Compound & Case & Functional & Smaller of the two new nitrogen–silicon bond lengths in the product structure [angstrom] & Larger of the two new nitrogen–silicon bond lengths in the product structure [angstrom] \\
\hline
4H-SiC(000$\bar{1}$) with single-bilayer steps and hydrogen passivation everywhere but the reaction site & reaction N2(g) → N2* (addition to dangling bonds; one N atom bonds to each site) at two neighbouring atoms of a step's edge (bare Si and bare Si), periodic surface cell, 2.62 nm² & r²SCAN+rVV10 & 1.94 & 1.94 \\